We ran PBEsol + defect scattering theory on the fluorine–vacancy complex (F_i–V_Zr) in Al3Zr (I4/mmm) (D0_23 structure) (remark: not checked against measurements) and found that its direction-averaged residual resistivity per atomic percent in the dilute limit is 61.8 μΩ cm per at.%.